First-principles data

Al2B3N5 (space group C2), neutral vacant N site (site 1 of 3), 30-atom supercell; DFT (PBEsol); total spin magnetic moment of the cell: 1 μB; maximum site-projected spin moment: 0.070 μB
GaB3Sb3P (space group R3m); MACE-MPA-0 (machine-learned potential); VRH shear modulus G: 35.79 GPa; E_Hill: 95.64 GPa; highest Gamma-point phonon wavenumber of the calculated cell: 453.5 1/cm; energy relative to the composition-weighted average of GaB3P4 and GaB3Sb4 in their P-43m forms: 24.58 meV per atom; isotropic Poisson ratio (VRH): 0.336; Vickers hardness HV from an empirical formula: 5.405 GPa
Cd2MgZn3O6 (space group Cm); MACE-MPA-0 (machine-learned potential); aggregate shear-wave velocity VS: 2.358 km s⁻¹; θD^el: 330.4 K
chalcopyrite CuInS2 (space group I-42d), Ge substituting for In, 1 in 8; r2SCAN meta-GGA; a: 5.517 Å; c: 11.09 Å; average distance from the dopant site to its 4 nearest neighbors: 2.451 Å; volume change per atom: -0.501 %
ZnSiCS (space group R3m), (11-20) surface, 8.2 Å film; PBE+D3(BJ) (remark: doubtful: it includes the strain energy of another functional's geometry); surface energy γ: 1.14 J m-2
Zr5Al2C3 (space group C2/m), neutral Al vacancy, 30-atom cell, from the pure elements; DFT (PBEsol); formation enthalpy: 2.65 eV
zinc blende Si0.5Ge0.5 (space group F-43m), neutral vacant Ge site, 32-atom supercell; PW91 (remark: doubtful: the moment doesn't fit the electron count, so bands are partly filled on this k-mesh); total spin magnetic moment of the cell: 0.663 μB; maximum site-projected spin moment: 0.038 μB
ordered Ta0.5Nb0.5Ru(100) slab (space group P2/m), 13.5 Å thick film; DFT (PBEsol); mean nearest-neighbour distance: 2.630 Å; film thickness (nucleus to nucleus): 11.40 Å; shortest nearest-neighbor distance: 2.527 Å